Calculated properties

We ran r2SCAN on PaNpO$_{6}$ [I4/mmm] and found that its E_above_hull is 91 meV per atom, its cohesive energy per atom is 6.55 eV per atom, its ρ$_{calc}$ is 6.32 g cm⁻³ and its formation energy per atom including spin-orbit coupling is -3.132 eV per atom.

When RhPS [Pca2$_{1}$] is calculated with r2SCAN shifted to the HSE06 gap, the refractive index n along [100] at λ = 589 nm is 4.33, the refractive index along the b axis at 589 nm is 4.37 and the c-axis refractive index at 589 nm is 4.31.

We ran r2SCAN on BaSrGe [Pnma] and found that its Sr quadrupolar coupling constant C$_{Q}$ (absolute value) is 13.2 MHz, its highest pure quadrupole resonance frequency of strontium is 2.19 MHz, its electric field gradient V$_{zz}$ at Ge is 0.67 ×10²¹ V/m², its quadrupole asymmetry parameter for germanium is 0.21, its Ge quadrupolar coupling constant C$_{Q}$ (absolute value) is 3.19 MHz and its highest pure quadrupole resonance frequency of germanium is 0.530 MHz.

We ran r2SCAN+U on Bi$_{2}$FeSbO$_{8}$ [Cmmm] and found that its B$_{0}$ is 164 GPa.

We ran r2SCAN+rVV10 on CuMo$_{6}$Te$_{6}$ [C2] and found that its Te 5p PDOS per atom integrated over occupied states is 4.3 and its centre of gravity of the occupied Te 5p states with respect to the Fermi energy is -2.82 eV.

When Ca$_{3}$Al$_{2}$TiO$_{8}$ [P2$_{1}$] is calculated with r2SCAN, the band gap pressure coefficient is 16.3 meV/GPa, the calculated dE_g/d ln V is -2.66 eV, the calculated change in the smallest direct energy gap per unit volumetric strain is -2.66 eV and the inverse volume compressibility is 163 GPa.

We ran r2SCAN on La$_{3}$Cu$_{2}$Al$_{3}$ [Cmcm] and found that its formation energy is -0.36 eV per atom.

When Na2InCl5 [Cmcm] is calculated with r2SCAN, the band gap E$_{g}$ neglecting spin-orbit coupling (r2SCAN) is 3.53 eV.